formula, space group, theory, result
tetragonal CuCa2O2Br2, I4/mmm, r²SCAN+rVV10, u_rms of Br along c at 298 K 0.108 Å; root-mean-square displacement of bromine perpendicular to the c axis at 298 K 0.109 Å
monoclinic K6Si2O7, P2_1/c, r²SCAN, u_rms(K) along a at 298 K 0.123 Å; root-mean-square displacement of potassium atoms along b at 298 K 0.122 Å; u_rms of K along c at 298 K 0.131 Å; u_rms(Si) along a at 298 K 0.092 Å; root-mean-square displacement of silicon atoms along b at 298 K 0.083 Å; u_rms of Si along c at 298 K 0.090 Å
hexagonal GaFeNd3S7, P6_3, r²SCAN, u_rms of Nd along c at 298 K 0.099 Å; root-mean-square displacement of neodymium perpendicular to the c axis at 298 K 0.093 Å; u_rms of Fe along c at 298 K 0.099 Å; root-mean-square displacement of iron perpendicular to the c axis at 298 K 0.115 Å; u_rms of Ga along c at 298 K 0.081 Å; root-mean-square displacement of gallium perpendicular to the c axis at 298 K 0.097 Å
Ba6Sc2Al4O15, P2/c, r²SCAN, u_rms(Al) along a at 298 K 0.067 Å; root-mean-square displacement of aluminum atoms along b at 298 K 0.062 Å; u_rms of Al along c at 298 K 0.064 Å; u_rms(O) along a at 298 K 0.095 Å; root-mean-square displacement of oxygen atoms along b at 298 K 0.093 Å; u_rms of O along c at 298 K 0.091 Å
orthorhombic CuLaO3, Pbcm, r²SCAN, u_rms(O) along a at 298 K 0.093 Å; root-mean-square displacement of oxygen atoms along b at 298 K 0.085 Å; u_rms of O along c at 298 K 0.074 Å
monoclinic SnGeO3, C2/c, r²SCAN, u_rms(Sn) along a at 298 K 0.090 Å; root-mean-square displacement of tin atoms along b at 298 K 0.082 Å; u_rms of Sn along c at 298 K 0.100 Å; u_rms(Ge) along a at 298 K 0.074 Å; root-mean-square displacement of germanium atoms along b at 298 K 0.079 Å; u_rms of Ge along c at 298 K 0.071 Å
orthorhombic NiMnO3H, Cmc2_1, r²SCAN+U, u_rms(Ni) along a at 298 K 0.065 Å; root-mean-square displacement of nickel atoms along b at 298 K 0.070 Å; u_rms of Ni along c at 298 K 0.062 Å; u_rms(Mn) along a at 298 K 0.056 Å; root-mean-square displacement of manganese atoms along b at 298 K 0.061 Å; u_rms of Mn along c at 298 K 0.076 Å
trigonal SnBa2Te3, P-3m1, r²SCAN+rVV10, u_rms of Ba along c at 298 K 0.122 Å; root-mean-square displacement of barium perpendicular to the c axis at 298 K 0.110 Å; u_rms of Sn along c at 298 K 0.160 Å; root-mean-square displacement of tin perpendicular to the c axis at 298 K 0.208 Å; u_rms of Te along c at 298 K 0.112 Å; root-mean-square displacement of tellurium perpendicular to the c axis at 298 K 0.118 Å
tetragonal MgEu2Si2O7, P-42_1m, r²SCAN, u_rms of Eu along c at 298 K 0.084 Å; root-mean-square displacement of europium perpendicular to the c axis at 298 K 0.088 Å; u_rms of Mg along c at 298 K 0.085 Å; root-mean-square displacement of magnesium perpendicular to the c axis at 298 K 0.075 Å; u_rms of Si along c at 298 K 0.067 Å; root-mean-square displacement of silicon perpendicular to the c axis at 298 K 0.072 Å
monoclinic YKRb2F6, -, r²SCAN, u_rms(Rb) along a at 298 K 0.166 Å; root-mean-square displacement of rubidium atoms along b at 298 K 0.160 Å; u_rms of Rb along c at 298 K 0.174 Å; u_rms(K) along a at 298 K 0.135 Å; root-mean-square displacement of potassium atoms along b at 298 K 0.127 Å; u_rms of K along c at 298 K 0.133 Å
trigonal Ba3Ge6O9N4, P3, r²SCAN, u_rms of N along c at 298 K 0.131 Å; root-mean-square displacement of nitrogen perpendicular to the c axis at 298 K 0.080 Å
monoclinic MgCa5S6, C2/m, r²SCAN, u_rms(Ca) along a at 298 K 0.089 Å; root-mean-square displacement of calcium atoms along b at 298 K 0.088 Å; u_rms of Ca along c at 298 K 0.089 Å; u_rms(Mg) along a at 298 K 0.113 Å; root-mean-square displacement of magnesium atoms along b at 298 K 0.115 Å; u_rms of Mg along c at 298 K 0.114 Å